Simulation summary

Crystal & Symmetry & System & Method & Remark & Result \\
\hline
wurtzite GaN & P63mc & Fe on Ga's site next to interstitial Li, charge +1, spin 5/2, about Cs symmetry, nucleus: Ga with 4 N at 1.94 to 1.95 Å, 3.2 Å from the atom with the most spin, mean of 2 alike & r2SCAN on HSE06 geometries & the isotropic part lacks core polarization; in a test radical the isotropic part was over 25% off the all-electron value & isotropic ⁶⁹Ga hyperfine coupling a 7.42 MHz; axial ⁶⁹Ga hyperfine coupling b (A∥ = a + 2b) 1.04 MHz \\
CH$_{3}$CH$_{2}$I* → CH$_{3}$CHI* + H* on Mo(110) precovered with 2.7 CH$_{2}$CHCH$_{2}$/nm² & - & periodic surface cell of 1.12 square nanometres & rev-vdW-DF2 & this method missed its lab check on clean surfaces' barriers; the barrier may be too high, as the path starts above the reactants' lowest state; a reactant or product has no intact minimum; further bonds break past the saddle & activation barrier from the adsorbed reactant 0.86 eV \\